Calculated properties

formula	system	functional	remark	result
gaseous Ru(OH)3	name: trihydroxoruthenium	ωB97M-V//ωB97X-D3(BJ)	not checked against measurements	ionization energy without geometry relaxation 8.93 eV; adiabatic ionization energy 8.60 eV; EA_vert 1.16 eV
gaseous TiF4(PMe3)	name: tetrafluoro(trimethylphosphine)titanium	PBE0-D3(BJ)//ωB97X-D3(BJ)	not checked against measurements	ionization energy without geometry relaxation 9.53 eV; adiabatic ionisation energy (cation relaxes to weakly associated fragments) 8.07 eV; EA_vert 0.26 eV; adiabatic electron affinity 1.06 eV; vertical detachment energy of the anion 1.89 eV
gaseous PtOBr	name: bromooxoplatinum	CCSD(T)//ωB97X-D3(BJ)	not checked against measurements; a ground state's spin is unsure	ionization energy without geometry relaxation 10.28 eV; adiabatic ionization energy 10.23 eV; EA_vert 2.89 eV; adiabatic electron affinity 3.54 eV
gaseous NbFCl	name: chlorofluoroniobium	r²SCAN-D4//ωB97X-D3(BJ)	not checked against measurements	ionization energy without geometry relaxation 8.43 eV; adiabatic ionization energy 8.16 eV; EA_vert 0.76 eV
gaseous [CuH]2	name: copper monohydride dimer	r²SCAN-D4//ωB97X-D3(BJ)	not checked against measurements; the double hybrid and the other functionals disagree	ionization energy without geometry relaxation 8.32 eV
gaseous BMeEt	name: ethyl(methyl)boron	CCSD(T)//ωB97X-D3(BJ)	not checked against measurements	ionization energy without geometry relaxation 7.20 eV; adiabatic electron affinity 0.26 eV; vertical detachment energy of the anion 0.45 eV
gaseous MoCl(CO)	name: carbonylchloromolybdenum	B2GP-PLYP-D3(BJ)//ωB97X-D3(BJ)	not checked against measurements	ionization energy without geometry relaxation 8.43 eV; adiabatic ionization energy 7.97 eV; EA_vert 1.04 eV; adiabatic electron affinity 1.31 eV; vertical detachment energy of the anion 1.63 eV
gaseous Ni(CO)2(SMe2)	name: dicarbonyl(dimethyl sulfide)nickel	r²SCAN-D4//ωB97X-D3(BJ)	not checked against measurements; the double hybrid and the other functionals disagree	ionization energy without geometry relaxation 7.71 eV; adiabatic ionization energy 7.40 eV
gaseous CF3CO	name: trifluoroacetyl radical	r²SCAN-D4//ωB97X-D3(BJ)	not checked against measurements	ionization energy without geometry relaxation 10.02 eV; EA_vert 0.73 eV; vertical detachment energy of the anion 1.78 eV
gaseous MgCl(OEt)	name: chloro(ethoxo)magnesium	r²SCAN-D4//ωB97X-D3(BJ)	not checked against measurements	ionization energy without geometry relaxation 9.32 eV; adiabatic ionization energy 9.00 eV; EA_vert 0.29 eV; adiabatic electron affinity 0.85 eV; vertical detachment energy of the anion 1.72 eV
gaseous GaBr3	name: gallium tribromide	B2GP-PLYP-D3(BJ)//ωB97X-D3(BJ)	-	ionization energy without geometry relaxation 10.93 eV
gaseous Ge(O)H2	name: dihydridooxogermanium	r²SCAN-D4//ωB97X-D3(BJ)	this method's mean absolute error is over its lab check's limit	ionization energy without geometry relaxation 10.00 eV
gaseous AuMe(PMe3)	name: methyl(trimethylphosphine)gold	B2GP-PLYP-D3(BJ)//ωB97X-D3(BJ)	not checked against measurements	ionization energy without geometry relaxation 8.21 eV; adiabatic ionization energy 7.73 eV
gaseous C2H5Cl	name: chloroethane	CCSD(T)//ωB97X-D3(BJ)	-	ionization energy without geometry relaxation 11.11 eV; adiabatic ionization energy 10.92 eV
gaseous TiF2(NMe2)2	name: bis(dimethylamido)difluorotitanium	B2GP-PLYP-D3(BJ)//ωB97X-D3(BJ)	not checked against measurements	ionization energy without geometry relaxation 8.44 eV; adiabatic electron affinity 0.60 eV; vertical detachment energy of the anion 1.14 eV
gaseous ZrCl2Br2	name: dibromodichlorozirconium	CCSD(T)//ωB97X-D3(BJ)	-	ionization energy without geometry relaxation 11.05 eV